Formula & Space group & Case & Method & Remark & Result \\
\hline
bare, unpassivated (110) RuAl & - & surface Al atom (bonded to 6 Ru and 3 Al, and to O of the adsorbate; 0.1 Å above the adsorbate-free surface's top heavy atom) beside reacted MoOCl4 (split into Cl3MoO (on Al and Ru) and Cl (on Al and Ru)), adsorbate coverage of 1.00 per nm² & RPBE ΔSCF on r2SCAN+rVV10 geometries & its lab check passed, but had no case like this; its calibration, in a metal, may not carry over; other products may be lower & core-level Al 2p3/2 binding energy (from the Fermi level, calibrated to one measured line) 72.25 eV \\
ZrSiO4 & #141 & Zr vacancy, Q = -3, S = 1/2, point group ~Cs & DD-PBE0 on HSE06 geometries & this charge is never the stable one; the state is in doubt & net spin on all the O atoms 1.01 electrons; net spin on all the Si atoms -0.01 electrons; net spin on all the Zr atoms -0.01 electrons \\
gas-phase negative ion formation via e⁻ + HCHO → HCO + H⁻ & - & - & r2SCAN-D4//ωB97X-D3(BJ) & not checked against measurements & thermochemical threshold energy at 0 K 2.88 eV \\
monoclinic HfO2 & #14 & Si substitutional on Hf adjacent to a N substitutional on O, charge 0, spin 1/2, on the O site with 4 Hf at a mean 2.20 Å, about C1 symmetry, nucleus: Hf with 6 O at 2.01 to 2.30 Å and 1 N at 2.38 Å, 2.38 Å from the atom with the most spin & DD-PBE0 on HSE06 geometries & this charge is never the stable one & net spin on the atom (in its Voronoi cell) 0.001 electrons \\
V_Si near the interface of SiO2 on the polar faces of 4H-SiC & - & site bound to 4 C in 4H-SiC, 3.8 Å from interface 2, where its (000-1) carbon face meets SiO2 & HSE06 hybrid DFT & one site in one model; this method missed its lab check & transition level above valence band of amorphous SiO2 (-2/-3) 5.34 eV; transition level below conduction band of amorphous SiO2 (-2/-3) 2.13 eV \\
diamond cubic Si & #227 & H interstitial defect adjacent to a C interstitial defect, spin state with total moment 1 μB for defect charge 0 and 0 μB for defect charge -1 & r2SCAN meta-GGA & one charge would lose its carrier to a band; such barriers missed their lab check, and real ones can be far lower & classical capture barrier from the configuration-coordinate curves (electron capture at charge 0) 0.06 eV; Marcus capture barrier (electron capture at charge 0) 0.06 eV; Marcus capture barrier (hole capture at charge -1) 0.76 eV \\
(01-12) face of α-AlF3 after addition of one AlF3 formula unit & - & ligand transfer F* + SiCl(CH3)3 → Cl* + SiF(CH3)3, which hands Cl to the added Al atom (originally bonded to 5 F), 1.92 nm² supercell & r2SCAN+rVV10 & not checked against measurements & adsorption energy before reaction (negative if bound) -1.15 eV; reaction energy (from the separated reactants to the separated products) -0.08 eV; reaction energy (from the separated reactants to the adsorbed products, before desorption) -0.76 eV; desorption energy of the gaseous product 0.68 eV \\
the aqueous cleavage of the Si-Sb bond of SiH2(OH)-SbH2 (a cluster model of antimony-doped silicon) by water & - & 3 further explicit waters, in pure water, direct path with no adduct & ωB97M-V/SMD//B3LYP-D4 & this method missed its lab check & electronic energy of the reactant complex relative to the separated reactants -29.7 kJ/mol; electronic energy of the first transition state relative to the separated reactants (Si-O forms, Si-Sb breaks and H transfer) 30.1 kJ/mol; electronic energy of the intermediate relative to the separated reactants (with the bond broken and a new group on the center) -8.8 kJ/mol; electronic energy of the second transition state relative to the separated reactants (H transfer) 3.1 kJ/mol; electronic energy of the product complex relative to the separated reactants -95.1 kJ/mol \\